| compound | space group | system | functional | remark | ¹¹B Fermi contact term A_iso [MHz] | b(¹¹B) (A∥ = a + 2b) [MHz] |
|---|---|---|---|---|---|---|
| h-BN | P63/mmc | B on N's site next to Si on B's site, at the measured lattice, charge 0, spin 1/2, about Cs symmetry, nucleus: B with 2 N at 1.45 to 1.46 Å and 1 B at 1.61 Å, 1.61 Å from the atom with the most spin, mean of 2 alike | HSE06 | in a test radical the isotropic part was over 25% off the all-electron value | -20.9 | 3.42 |